gaseous Zn(OMe)2 (name: dimethoxozinc) was studied in ωB97M-V//ωB97X-D3(BJ), where its weight of O-centered 2p orbitals in the vertical-ionization hole orbital equals 78 %, its weight of H-centered 1s orbitals in the vertical-ionization hole orbital equals 13 %, its weight of C-centered 2p orbitals in the vertical-ionization hole orbital equals 4 % and its RMS radius of the orbital vacated by vertical ionization equals 1.5 Å. An O atom (bonded to 1 In and 2 Ga; 3.03 Å from the defect) at an O vacancy holding one H (charge -1; as H on metal; the missing O was bonded to 2 In and 1 Ga; nearest metals Ga at 1.8 Å, In at 1.8 Å, In at 2.0 Å, Ga at 3.2 Å and Ga at 3.2 Å) in amorphous In-Ga-Zn oxide (In:Ga:Zn = 1:3:2) was studied in LAK on r2SCAN geometries (remark: such values missed their lab check; a learned potential made the glass; it may ionize in a larger cell; metals trap two of the electrons, and in HSE06 such forms are almost never as stable as charge +1), where its C_Q (e²qQ/h) of ¹⁷O equals 5.23 MHz. Si2Cl6 adsorbed on Si-terminated ZrSi2(021) (axes c < a < b) was studied in rev-vdW-DF2, where its maximum Cl–Si bond distance in the adsorbate equals 2.06 Å and its intra-adsorbate Si–Si bond length equals 2.37 Å. Nitrogen at an interstitial site in Ni1 Si2 in Fm-3m was studied in LAK + defect scattering theory (remark: not checked against measurements; the real crystal may never be dilute in its defects), where its dρ_0/dc (c → 0) equals 21.5 μΩ cm per at.%. the Li + W system (two neutral atoms in free space) (state: lowest found, energy reference: free atoms) was studied in scalar-relativistic MP2 (remark: not checked against measurements), where its pair interaction energy at an interatomic distance of 0.125 Å equals 9297.1 eV, its pair interaction energy at an interatomic distance of 0.15 Å equals 6629.2 eV, its pair interaction energy at an interatomic distance of 0.2 Å equals 3660.3 eV, its pair interaction energy at an interatomic distance of 0.25 Å equals 2216.5 eV, its pair interaction energy at an interatomic distance of 0.3 Å equals 1444.5 eV and its pair interaction energy at an interatomic distance of 0.35 Å equals 987.5 eV. Within transition-state theory on HSE06-D3(BJ)//r2SCAN+rVV10 with a CCSD(T) cluster correction, the reaction SnCl2(g) + H* → SnHCl2* (insertion in a surface bond) at a surface Ge atom next to Si on H-covered Si(001)-2×1 (2.36 nm² cell) (remark: not checked against measurements) is found to have a base-10 logarithm of the forward reaction rate (s⁻¹ per vacant site) for the gaseous reactant at 1 Torr and 400 °C of -5.2, a base-10 logarithm of the forward reaction rate (s⁻¹ per vacant site) for the gaseous reactant at 1 Torr and 600 °C of -3.6, a base-10 logarithm of the forward reaction rate (s⁻¹ per vacant site) for the gaseous reactant at 1 Torr and 800 °C of -2.6, a base-10 logarithm of the forward reaction rate (s⁻¹ per vacant site) for the gaseous reactant at 1 Torr and 1000 °C of -1.8, a common logarithm of the rate coefficient in s⁻¹ for reaction from the adsorbed state at T = 400 °C of 1.3 and a common logarithm of the rate coefficient in s⁻¹ for reaction from the adsorbed state at T = 600 °C of 3.9. solid Cr(C8H10)(CO)3 (C8H10 has SMILES Cc1cccc(C)c1) (molecular crystal, space group P21/m, Z = 2 in the primitive cell) was studied in rev-vdW-DF2 (remark: this method missed its lab check on differences between like compounds), where its ZPE correction to the sublimation energy equals -3.8 kJ mol⁻¹. the aqueous cleavage of the Si-O bond of Si(OH)2-O in the ring Si(OH)2O(SiH2O)4 (a cluster model of SiO2) by water (helped by H3PO4) (1 M etchant, 3 more waters treated explicitly, associative channel) was studied in r2SCAN-D4/SMD//B3LYP-D4 (remark: this method missed its lab check), where its ΔG of the reactant complex vs. separated reactants (25 °C) equals 4.9 kJ mol⁻¹, its ΔG‡(TS1) vs. separated reactants (Si–O formation, 25 °C) equals 55.8 kJ mol⁻¹, its Gibbs free energy of the first intermediate (adduct) relative to the separated reactants at 25 °C equals 44.9 kJ mol⁻¹, its Gibbs free energy of the second intermediate (adduct) relative to the separated reactants at 25 °C equals 78.3 kJ mol⁻¹, its relative Gibbs energy of TS3 (Si-O scission and H transfer, 25 °C, separated reactants = 0) equals 82.2 kJ mol⁻¹ and its G_rel of the product complex (25 °C, reference: infinitely separated reactants) equals 23.3 kJ mol⁻¹. Within HSE06 on r2SCAN geometries, an In atom (bonded to 6 O; 3.71 Å from the defect) at interstitial H (charge -1; as H on metal; nearest metals In at 1.9 Å, In at 2.0 Å, Ga at 2.7 Å, Ga at 2.8 Å and Zn at 3.0 Å) in amorphous InGaZnO4 quenched at 3 K/ps (remark: such values missed their lab check, which had only other elements; a learned potential made the glass; usually not the lowest form at this charge) is found to have a C_Q(¹¹⁵In) of -225 MHz. Interstitial oxygen in Hf1 O4 Zr1 in Pc (polar orthorhombic phase, Hf and Zr in alternate (001) planes, charge -1, spin 1/2, about C1 symmetry, nucleus: O with 2 Hf at 2.06 to 2.15 Å and 1 Zr at 2.09 Å, 2.51 Å from the atom with the most spin) was studied in hybrid DFT (HSE06) (remark: this charge is never the stable one), where its smallest-magnitude principal value of the ¹⁷O hyperfine tensor equals -0.57 MHz, its ¹⁷O principal hyperfine coupling constant (middle by magnitude) equals -0.69 MHz, its ¹⁷O principal hyperfine coupling constant (largest in magnitude) equals -14.1 MHz and its core correction A_1c to the ¹⁷O Fermi-contact hyperfine coupling equals 3.59 MHz. Within PBE0-D3(BJ)//ωB97X-D3(BJ), the gas-phase dissociative ionization e⁻ + APTES → Si(OEt)3 + NH2CH2CH2CH2⁺ (rearranged) + 2 e⁻ (parent molecule: (3-aminopropyl)triethoxysilane) (remark: not checked against measurements) is found to have a reaction threshold energy from thermochemistry at 0 K of 9.63 eV. Within rev-vdW-DF2, the bond-breaking step that turns adsorbed COOH into adsorbed CO2 plus hydrogen adatom on Co/Si-terminated CoSi2(110) is found to have a breaking O-H bond distance at the TS of 1.38 Å, a magnitude of the imaginary vibrational wavenumber at the saddle point, slab kept rigid of 1229 cm⁻¹, a net Bader charge of the adsorbate at the transition state of -1.22 e and a ΔE_ZPE‡ for the forward reaction of -0.20 eV. Within HSE06-D3(BJ)//r2SCAN+rVV10, the reaction La* + pyridine(g) → La(py)* (py = pyridine) at a top La atom (originally bonded to 8 Cl) on (10-10) facet of LaCl3 (lateral cell area of 1.96 nm²) (remark: not checked against measurements) is found to have a reaction energy of ligand uptake of -1.33 eV. Within transition-state theory on r2SCAN+rVV10, the reaction RuCpEt(CO)2 → C9H9O2Ru* + H* (by C-H scission; RuCpEt(CO)2 = dicarbonyl(cyclopentadienyl)(ethyl)ruthenium) at a full inhibitor layer of bis(dimethylamino)dimethylsilane (bound by SiMe2(NMe2)2 → SiC6H17N2* + ½ H2; 1.9 per nm²) on bare ruthenium(0001) (at a gas pressure of 10 Pa, in a 1.57 nm² simulation cell) (remark: not checked against measurements; an unconfirmed saddle; assumes that the H is carried off; the inhibitors move aside, over an unknown barrier; with estimated vibrations) is found to have a base-10 logarithm of the per-site net rate in s⁻¹ at 150 °C, assuming no competing reactions of -5.0, a base-10 logarithm of the per-site net rate in s⁻¹ at 250 °C, assuming no competing reactions of -4.6 and a base-10 logarithm of the per-site net rate in s⁻¹ at 350 °C, assuming no competing reactions of -4.4. Within CCSD(T)//ωB97X-D3(BJ), the gas-phase dissociation RuMeF3 → RuMeF2 + F (remark: not checked against measurements; a ground state's spin is unsure) is found to have a bond dissociation energy at 0 K of 3.21 eV. a free-standing (100) film of 6 cation layers cut from polar orthorhombic (Pca21) HfO2 (polar axis c, with 1 H2O taken up on each face per 25 Å² cell) was studied in r2SCAN+rVV10 (remark: the same calculation in HSE06 missed its lab check; sensitive to the arrangement of H; the k-mesh can miss a band edge), where its ionisation energy from the bulk band edge (mean of both faces) equals 7.23 eV. Within r2SCAN-D4//ωB97X-D3(BJ), gaseous PtI4 (name: platinum tetraiodide) (remark: not checked against measurements; probably a little low, as the bonds to iodine come out too short) is found to have a vertical electron affinity EA_v of 3.72 eV and a VDE (anion) of 3.92 eV. Within ωB97M-V without VV10//ωB97X-D3(BJ), gaseous Si(vinyl)3 (name: trivinylsilicon) is found to have a dipole moment of 0.46 D. Within PBE0-D3(BJ)//ωB97X-D3(BJ), the gas-phase dissociation GeMe2F2 → GeMeF2 + CH3 (remark: not checked against measurements) is found to have a bond dissociation energy at 0 K of 3.41 eV. An O atom (bonded to 2 In and 1 Zn; to 2 In and 2 Zn without the defect; 3.51 Å from the defect) at interstitial H (charge -1; as a hydroxyl; nearest metals In at 2.6 Å, In at 2.7 Å, In at 2.7 Å, Zn at 2.8 Å and Ga at 2.9 Å) in amorphous 5:1:6 indium-gallium-zinc oxide was studied in DFT (r2SCAN) (remark: such values missed their lab check; a learned potential made the glass; metals trap two of the electrons, and in HSE06 such forms are almost never as stable as charge +1; includes a lasting rearrangement of the glass), where its C_Q (e²qQ/h) of ¹⁷O equals 3.96 MHz and its η (EFG) equals 0.53. Within ωB97M-V//ωB97X-D3(BJ), the gas-phase ion-pair formation e⁻ + AlCl(OSiMe3) → AlCl⁻ + OSiMe3⁺ (rearranged) + e⁻ (remark: not checked against measurements) is found to have a reaction threshold energy from thermochemistry at 0 K of 9.41 eV. Within ωB97M-V//ωB97X-D3(BJ), gaseous SiFClBr (name: bromochlorofluorosilyl radical) is found to have an RMS radius of the orbital vacated by vertical ionization of 1.8 Å. A Zr atom (bonded to 4 Cl, and to 2 O of the surface) of intact adsorbed ZrCl4 on α-quartz SiO2(0001) with a geminal silanol density of 9.7 nm⁻² (coverage = 0.70/nm2) was studied in PBEsol ΔSCF on r2SCAN+rVV10 geometries (remark: not checked against measurements; less sure for a transition metal in a compound), where its Zr 3d5/2 binding energy shift relative to Zr bonded to 4 Cl in gas-phase ZrCl4 equals -1.34 eV. An O atom (bonded to 1 In, 1 Ga and 2 Zn; 3.20 Å from the defect) at an O vacancy holding one H (charge +1; as H on metal; the missing O was bonded to 1 In, 1 Ga and 1 Zn; nearest metals In at 1.8 Å, Zn at 2.5 Å, Ga at 2.6 Å, In at 3.2 Å and Zn at 3.4 Å) in amorphous In-Ga-Zn oxide (In:Ga:Zn = 1:1:4) was studied in HSE06 on r2SCAN geometries (remark: such values missed their lab check; a learned potential made the glass), where its C_Q (e²qQ/h) of ¹⁷O equals 2.26 MHz. Within LAK + Landauer transport, interstitial oxygen in the asymmetric Σ75 52.2° grain boundary (3 -4 0)/(2 -11 10) of body-centred cubic molybdenum (MLFF-screened site, rank 88 out of 142 counting from the most stable, areal solute concentration 0.67 atoms/nm²) (remark: the same calculation in r2SCAN missed its lab check on pure metals' clean boundaries) is found to have a solute-induced increase in specific grain boundary resistance of 0.043 fΩ m², a resistance–area product (RA) of 1.04 fΩ m², a mean probability of electron backscattering into the (3 -4 0) grain for incidence from that grain of 54.6 %, a mean probability of electron backscattering into the (2 -11 10) grain for incidence from that grain of 53.9 % and a Landauer G/A of 0.5203 ×10¹⁵ S/m². Within r2SCAN+rVV10, W(110) with 25% of its top-layer atoms replaced by Co (remark: the added element's arrangement is assumed) is found to have a WF of 4.82 eV. Within r2SCAN+rVV10, an inhibitor layer of trimethoxy(propyl)silane (bound by Si(nPr)(OMe)3 → SiC5H13O2* + CH3O*) on amorphous MoO3 with 4.1 OH/nm² (model of the native oxide on Mo) (1.46 nm² surface unit cell, packing density 0.7 molecules/nm²) (remark: one patch of a glass that a learned potential made; the reference surface relaxed to a lower form) is found to have a mean silicon-oxygen bond length to the surface of 1.67 Å, a mean Bader charge summed over the atoms of a molecule's largest adsorbed fragment of 0.91 e and a dipole moment change per cell with respect to the uninhibited surface (positive end outward = positive) of 0.40 e Å. Within PBE0-D3(BJ)//ωB97X-D3(BJ), gaseous AgCl(PMe3) (name: chloro(trimethylphosphine)silver) (remark: not checked against measurements; the ion is at best metastable; a dipole-bound anion wouldn't show in this basis) is found to have an EA_ad of -0.10 eV. the COS/NiAl(110) adsorption system with a bare substrate (undissociated, 1.08 molecules/nm²) was studied in vdW-DF2 (remark: at best metastable, as a reacted form is lower in r2SCAN+rVV10), where its shortest bond from adsorbate C to surface Ni equals 1.93 Å. Within optB88-vdW//rev-vdW-DF2, dissociation of adsorbed I2 into 2 I adatoms on the Si-terminated TaSi2(10-12) surface (remark: not checked against measurements; the surface itself rearranges) is found to have a reaction energy for separately adsorbed reactants and products of -2.53 eV. Within B3LYP-D4/C-PCM with no outer waters, aqueous [Fe(C2H3N3)(H2O)5]³⁺ (octahedral, sextet, ligand bound by 1 ring N, protonated at ring N; ligand, in any protonation state: 1,2,4-triazole) is found to have a largest harmonic wavenumber of 3797 cm⁻¹. Within DFT (r2SCAN), a Zn atom (neighbours O at 1.96, 1.97, 1.98 and 2.06 Å; H at 1.85 Å; nearest metal Ga at 2.96 Å; 1.85 Å from the defect) at an O vacancy holding one H (charge 0; as H on metal; the missing O was bonded to 2 Ga and 1 Zn; nearest metals Ga at 1.6 Å, Ga at 1.8 Å, Zn at 2.2 Å, Ga at 2.9 Å and Ga at 3.1 Å) in amorphous Ga-Zn oxide (Ga:Zn = 5:1) (remark: a learned potential made the glass; it may ionize in a larger cell; this form is never the stable one in HSE06) is found to have a site-projected s spin magnetisation (PAW sphere) of 0.007 electrons, an atomic p spin population (PAW sphere) of 0.007 electrons and a d component of the site-projected spin magnetisation (PAW sphere) of 0.008 electrons.